crystal	space group	system	functional	calculated minimum direct band gap [eV]
Al4Se3S	P3m1	-	HSE06@PBE	3.070
Sr2Fe2OS2F2	I4/mmm	spins alternating (101) planes	PBE	0.437
LaLuAl<sub>2</sub>O<sub>6</sub>	I-42m	+1.5% isotropic strain within the (001) plane	HSE06@PBE	5.760
Ga<sub>4</sub>Se<sub>3</sub>S	P3m1	-	HSE06@PBE	1.675